rev-vdW-DF2 on r2SCAN+rVV10 geometries gives one CO molecule on free-standing graphene with a six-atom hole (one ring) whose 6 rim atoms each carry one H (remark: r2SCAN+rVV10 missed its lab check on the few such cases measured; partly strain, at r2SCAN+rVV10's lattice constant) a ΔE_TS for permeation (vs. free gas) of 1.65 eV and a penetration barrier relative to the physisorption minimum of 1.83 eV.